First-principles data

m-ZrO2, C–Nb complex (C_{O}–Nb_{Zr}), charge 0, spin 1/2, on the O site with 4 Zr at a mean 2.21 Å, about C1 symmetry, nucleus: Zr with 6 O at 2.04 to 2.32 Å and 1 C at 2.27 Å, 2.27 Å from the atom with the most spin by r2SCAN on HSE06 geometries (remark: hardly checked against measurements for such a metal; this charge is never the stable one; the isotropic part lacks core polarization; in a test radical the isotropic part was over 25% off the all-electron value) → axial hyperfine parameter b of ⁹¹Zr (defined by A∥ = a + 2b) -5.37 MHz
bare monoclinic HfO2(001), C atom (bonded to 3 H and Si; one of 5 alike) of intact adsorbed SiMe3(NHSiMe3), coverage 0.95 per nm² by r2SCAN+rVV10 (remark: the surface is metastable, as it has a lower form; at best metastable, as a reacted form is lower; a bond of the surface opens) → length of the C–H bond 1.09 Å, length of the C–Si bond 1.87 Å, height along the surface normal, measured from the adsorbate-free slab's topmost heavy atom 4.8 Å